First-principles data

When HfTeSe$_{4}$ in No. 10 is calculated with r²SCAN+rVV10, the LTC in the direction of easiest heat flow at room temperature from the phonon Boltzmann equation at the r2SCAN level is 5.97 W/(m K).

When Ca$_{3}$Zn in No. 63 is calculated with GGA-PBEsol, the volume per atom is 33 Å3/atom.